At the r²SCAN level, Ag<sub>2</sub>CuY<sub>3</sub> (space group P4/mmm) shows a density of 6.630 g/cm³, a mean distance to the nearest neighbour of 3.076 Å and a mean distance from Ag to its 8 nearest neighbours of 3.127 Å.
According to r²SCAN, neutral antisite In on the Ga sublattice (InGa) (site 2 of 2) in AlGa<sub>4</sub>InSb<sub>6</sub> (space group P2) (24-atom cell) has a mean outward shift of the defect site's first shell of neighbours of 0.119 Å and a largest shift of a host atom of 0.136 Å.
According to GW (G0W0 from r2SCAN), N incorporated on the O sublattice (NO) (site 1 of 3) in Nb<sub>2</sub>SrO<sub>6</sub> (space group C2/m) (1 in 18) has a computed gap between filled and empty levels of 2.420 eV.
At the GGA-PBEsol level, Sn incorporated on the P sublattice (SnP) in GaBPSb (space group P3m1) (1 in 9) (remark: doubtful) shows a substitution energy of 1.94 eV.
At the r²SCAN level, Cs4Pd2TeSe3 (space group Pm) (remark: doubtful: the cell and its end members may not have kept one structure) shows an energy of mixing from Cs2PdTe2 and Cs2PdSe2 in the Pbam structure of 8.178 meV/atom.
At the LDA level, Zn substituting for Mg (site 1 of 3) in Mg3Cd2HgTe6 (space group Cm) (1 in 9) shows a computed widest gap near the Fermi level of 0.805 eV and a computed gap between filled and empty levels of 0.805 eV.
According to HSE, the SnPbSSe (010) surface (space group Cm) (18.8 Å film) has a mean distance to the nearest neighbour of 2.707 Å, a distance between the film's outermost nuclei of 17.00 Å and a shortest distance between two atoms of 2.540 Å.
At the optB88-vdW level, Ca6GaAu7 (space group P1) (far pair) shows a density of states within about 0.4 eV of the Fermi level of 0.490 states/eV per atom.
According to SevenNet-l3i5 (machine-learned potential), F incorporated on the O sublattice (FO) (site 4 of 6) in AgCa<sub>2</sub>TeO<sub>6</sub> (space group P1) (1 in 18) has a substitution energy of -2.38 eV.
According to HSE, ordered Cs<sub>0.8</sub>K<sub>0.2</sub>Au (space group P4/mmm) has a computed band gap of 0.56 eV.
At the TASK level, a (11-20)-cut slab of Hg<sub>2</sub>Yb (about 10 Å thick) (remark: doubtful) shows a density of states within about 0.2 eV of the Fermi level of 0.676 states/eV per atom.
At the HSE level, neutral antisite Si on the Fe sublattice (SiFe) in Fe<sub>2</sub>CaSiP (space group I4mm) (25-atom cell, from the pure elements) (remark: doubtful: it includes the strain energy of another functional's geometry) shows a defect formation energy of 0.21 eV.
According to r²SCAN, the Pt<sub>2</sub>TiScCa (100) surface (space group I-4m2) (6.6 Å film) has a work function of 3.62 eV.
According to r²SCAN, a (0001)-cut slab of CoRu<sub>4</sub> (about 11 Å thick ({111} on the underlying cubic axes), with Ir for the outermost Ru) has a density of states within about 0.2 eV of the Fermi level of 1.049 states/eV per atom, a spin polarisation near the Fermi level of -0.07 % and a largest spin moment on one atom of 1.899 μB.
According to GGA-PBEsol, In2Au2Sn (space group P-3m1) has a density of states within about 0.4 eV of the Fermi level of 0.416 states/eV per atom.
According to r²SCAN, Cd incorporated on the Pd sublattice (CdPd) (12-fold site) in Cu<sub>4</sub>Pd<sub>8</sub>La (space group C2/m) (1 in 16) has a substitution energy of -0.35 eV.
According to SevenNet-l3i5 (machine-learned potential), BaGa4O7 (space group C2/c) has an energy of formation of -2.08 eV/atom.
According to r²SCAN, Ge incorporated on the Ni sublattice (GeNi) in L10 FeNi (6.25% Ge) has a lattice constant a of 2.503 Å, a lattice constant c of 3.590 Å, a mean distance from the doped site to its 12 nearest neighbours of 2.549 Å and a change in volume per atom of 0.756 %.
At the GGA-PBEsol level, a neutral Al vacancy (site 3 of 3) in Sc6ZnAl5 (space group Cmmm) (36-atom cell) shows a density of states within about 0.4 eV of the Fermi level of 0.615 states/eV per atom.
According to SevenNet-l3i5 (machine-learned potential), Ga<sub>2</sub>RuY<sub>6</sub> (space group P-62m) has an energy of formation of -0.48 eV/atom.
At the PET-MAD-S 1.6 (machine-learned potential) level, Ba<sub>5</sub>As<sub>3</sub> (space group P6<sub>3</sub>/mcm) shows a volume of 38.0 Å³/atom.
At the HSE level, the ZnHg<sub>2</sub>CdS<sub>4</sub> (100) surface (space group I-42m) (5.7 Å film) shows a computed smallest direct gap of 2.235 eV.
At the HSE level, I incorporated on the Te sublattice (ITe) in tetragonal InTe (1 in 16) (remark: doubtful) shows a substitution energy of 0.54 eV.
According to MACE-MPA-0 (machine-learned potential), ordered Sc<sub>2</sub>Te<sub>1.75</sub>Se<sub>1.25</sub> (space group P1) has a shear modulus (Hill average) of 26.09 GPa, a Young's modulus (Hill average) of 62.50 GPa, a highest zone-centre vibration of the computed cell of 250.0 cm⁻¹, an energy of mixing from Sc2Te3 and Sc2Se3 in the Fddd structure of 14.24 meV/atom, a Poisson's ratio (Hill average) of 0.198 and a longitudinal speed of sound in a polycrystal of 3.768 km/s.